Q: What does r²SCAN ΔSCF on r²SCAN+rVV10 geometries give for a surface Ni atom (bonded to 5 Si; 0.1 Å below the surface's top heavy atom; one of 4 alike) of bare NiSi (010) substrate (Pnma axes, b < a, c) (remark: its lab check passed, but had no case like this; the thin slab distorts; the surface is metastable, as it has a lower form)?
A: The core-level Ni 2p3/2 binding-energy shift (relative to the substrate's own line) is -0.92 eV, the initial-state part of the Ni 2p3/2 shift (relative to the substrate's own line) is -0.83 eV and the final-state (screening) part of the Ni 2p3/2 shift (relative to the substrate's own line) is -0.09 eV.